* wurtzite AlN (P63mc), Ga on Al's site next to a vacancy of N, charge -2, spin 1/2, about Cs symmetry, nucleus: Al with 4 N at 1.86 to 1.90 Å, 5.25 Å from the atom with the most spin, mean of 2 alike: PBEsol on HSE06 geometries quadrupole coupling eQVzz/h of ²⁷Al -2.81 MHz, net spin on the atom (in its Voronoi cell) 0.011 electrons